Computed values

revPBE+D3(BJ) run on LaAuO2 [R-3m], at 10 GPa finished: theoretical band gap E_g = 2.65 eV
PBEsol run on La3Y3TaNbSe14 [P1] finished: theoretical band gap E_g = 0.65 eV
GW (G0W0 from PBE) run on SnSi3O8 [P2/m] finished: theoretical band gap E_g = 4.95 eV
r²SCAN run on Ta5VN6 [P-6], +0.5% uniaxial strain along [1-100] finished: theoretical band gap E_g = 0.00 eV